Calculations on an O atom (bonded to 2 Ga and 1 Zn at 1.85 to 2.02 Å) in amorphous InGaZnO4 of low density (5.53 g/cm³) (defect-free, quenched sample 2) with LAK on r2SCAN geometries (remark: such values missed their lab check; a learned potential made the glass; the sign means little, as η is near 1) yield a ¹⁷O quadrupole coupling C_Q (eQV_zz/h) of 5.10 MHz.